| Compound | Space group | Method | Formation energy from the elements [eV/atom] |
|---|---|---|---|
| CsPbErCl6 (cesium lead erbium chloride) | No. 149 | r²SCAN+rVV10 | -2.2 |
| Sc5GaSb2 | I4/mcm | DFT-r2SCAN | -0.9 |
| NiSbTe | No. 14 | DFT-r2SCAN | -0.2 |
| CuAmOS | No. 129 | DFT-r2SCAN | -1.9 |
| Mn2NbSe6 (manganese niobium selenide) | No. 12 | r²SCAN+rVV10 | -0.7 |
| Sr2Pt4Zn3In intermetallic | No. 115 | DFT-r2SCAN | -0.8 |
| C12H6Cl4 | No. 15 | r²SCAN+rVV10 | -0.1 |
| Sc3ZnC2 (scandium zinc carbide) | No. 194 | DFT-r2SCAN | -0.5 |
| Cs3Hg2CdF9 (cesium mercury cadmium fluoride) | No. 164 | DFT-r2SCAN | -2.4 |
| TaFeRuGe (tantalum iron ruthenium germanide) | No. 216 | DFT-r2SCAN | -0.2 |
| NaTlSe (sodium thallium selenide) | No. 62 | r²SCAN+rVV10 | -0.8 |
| Rb2GeP2 | No. 72 | r²SCAN+rVV10 | -0.5 |
| SnAs2Po4 | R-3m | r²SCAN+rVV10 | 0.0 |
| Y8CAs4S3 | No. 166 | DFT-r2SCAN | -1.8 |
| C14H9Cu2N5S2 | No. 4 | r²SCAN+rVV10 | 0.0 |
| Mg2MoPd9 | P4/mmm | DFT-r2SCAN | -0.3 |